With r²SCAN, we obtain for the AlTaMn2(111) surface in Fm-3m (top layer Ta, then Mn) a work function of 3.63 eV.

Calculations on the Cu2YbLiP2(0001) surface in P-3m1 (top layer a half layer of Li, then Cu) with r²SCAN yield a work function of 3.40 eV.

With r²SCAN, we obtain for the (111) surface of Co2VGa in Fm-3m (ending in Co over Ga) a work function of 3.83 eV.

With r²SCAN, we obtain for the FeMoV2(100) surface in Fm-3m (top layer MoFe, then 2 V) a work function of 3.67 eV.